Calculated properties

At the DFT-HSE06 level, LiFePO4 (space group Pnma) (element: Li, share: 35) shows a mean voltage for removing all the Li, by HSE06 with that share of exact exchange of 3.27 V.